triclinic Ga8CrTa7F48 [No. 1] was studied in r2SCAN, where its formation energy equals -3.0 eV per atom.
tetragonal NaInTe2 [No. 140] was studied in HSE06, where its calculated least direct gap equals 1.59 eV, its calculated band gap with spin-orbit coupling equals 1.30 eV, its density equals 5.16 g/cm³ and its energy above competing phases equals 20 meV/atom.
Within r2SCAN, a dilute F impurity in orthorhombic Ti2PtN [No. 63] is found to have a heat of solution of F on N's site of -2.41 eV, a heat of solution of F on N's site at saturation of 2.14 eV and a change of volume by one atom of F on N's site of 3.4 Å³.
The (001) facet of tetragonal ZrNbGa [No. 139] was studied in r2SCAN, where its work function equals 3.2 eV.
The (201) facet of orthorhombic NbPd6Ag [No. 65] was studied in r2SCAN, where its work function equals 4.7 eV.
triclinic Cs2K2Cd3O5 [No. 2] was studied in r2SCAN, where its density equals 5.18 g/cm³, its energy above competing phases equals -16 meV/atom and its cohesive energy equals 2.99 eV/atom.
Within r2SCAN, monoclinic Cd5ZnO6 [No. 12] is found to have a volume of 12 Å³ per atom.
Within r2SCAN, the (100) facet of tetragonal MgHg2Cd2Te5 [No. 119] is found to have a surface energy of 0.2 J/m².
The (010) surface of BaNiO2 [Cmcm] was studied in RPBE, where its adsorption energy of H by RPBE equals -0.07 eV, its adsorption energy of O by RPBE equals 1.85 eV and its adsorption energy of H less that of O by RPBE equals -1.91 eV.
Within the study of adsorption in BEEF-vdW (on RPBE's structures), the (0001) facet of hexagonal V2PtC [No. 194] is found to have a spread of the adsorption energy of CO over BEEF-vdW's ensemble of 0.20 eV.
Al on Si's site in MgHgSi2As4 [I-4] was studied in r²SCAN, against HSE06's band edges, where its defect's donor level, below the conduction-band bottom equals 1.42 eV, its defect's acceptor level, above the valence-band top equals 0.06 eV and its defect's deepest level, from the nearer band edge equals 0.06 eV.
The (11-23) facet of rhombohedral Ti3N [No. 167] was studied in r2SCAN, where its adsorption energy of H by r2SCAN equals -1.53 eV.
Co3PdN [Pm-3m] was studied in r2SCAN, where its net magnetic moment equals 1.1 μB per atom.
orthorhombic TiNbAs [No. 62] was studied in r2SCAN, where its shear modulus equals 98 GPa and its Young's modulus equals 248 GPa.
Within r2SCAN, orthorhombic GdHO [No. 62] is found to have a density of 7.33 g/cm³, an energy above competing phases of -38 meV/atom and a cohesive energy of 5.47 eV/atom.
Within r2SCAN, NaBaBO3 [C2/m] is found to have a density of 4.50 g/cm³, an energy above competing phases of -36 meV/atom and a cohesive energy of 5.71 eV/atom.